{"formula": "zirconium titanium silicide Zr3Ti2Si3", "sg": "P63/mcm", "case": "(10-11) surface", "xc": "DFT (r2SCAN)", "electron work function [eV]": 3.39}
{"formula": "Mg3HfTi5O3N6", "sg": "I4mm", "xc": "DFT (r2SCAN)", "magnetic moment per atom [μB/atom]": 0.00}
{"formula": "In8ZrRu(BO3)10", "sg": "P1", "xc": "DFT (r2SCAN)", "formation energy [eV atom⁻¹]": -2.31}
{"formula": "Cu2Si2O5", "sg": "Ccc2", "xc": "r²SCAN+U+rVV10", "atomic volume [A^3/atom]": 14.7}